Calculated properties

When the zirconium tin selenide Zr2Sn3Se10 in C2/m, #12 (uniaxial strain ε = -0.8% along [010]) is calculated with r2SCAN+D3(BJ), the volume is 26 Å³/atom.
We ran HSE06+D3 on FeN3O3Br in P6_3mc, #186 (under 1 GPa) and found that its volume is 17 Å³/atom.
We ran GGA-PBEsol on ordered Ta2.5Nb0.5S4 in Pm, #6 (under 4.5 GPa) and found that its volume is 18 Å³/atom.
When the vanadium molybdenum sulfide V2MoS8 in Cmm2, #35 (under 1 GPa) is calculated with rev-vdW-DF2, the volume is 25 Å³/atom.
We ran LDA on As2STe2 in P2/m, #10 and found that its volume is 24 Å³/atom.
We ran PET-MAD-S 1.6+D3(BJ) (machine-learned potential) on the strontium tin bromide Sr2SnBr8 in C2/m, #12 and found that its volume is 33 Å³/atom.
When Zn2Be2STe3 in R3m, #160 is calculated with r2SCAN+D3(BJ), the volume is 23 Å³/atom.
When intermetallic Co2RuNi2Al5 in P4mm, #99 is calculated with SevenNet-l3i5 (machine-learned potential), the volume is 12 Å³/atom.
We ran PET-OMat-S (machine-learned potential) on Pt2LaSbAs in P4/nmm, #129 and found that its volume is 22 Å³/atom.
We ran GGA-PBEsol on intermetallic Zr2Ir2Al3Ga in Cm, #8 ((010) plane strained biaxially by +2%) and found that its volume is 17 Å³/atom.
We ran GGA-PBEsol on the cerium cobalt nickel antimonide CeCoNiSb2 in P4/nmm, #129 and found that its volume is 19 Å³/atom.
We ran MACE-MPA-0 (machine-learned potential) on Pb2Ge5SeTe6 in R3m, #160 and found that its volume is 30 Å³/atom.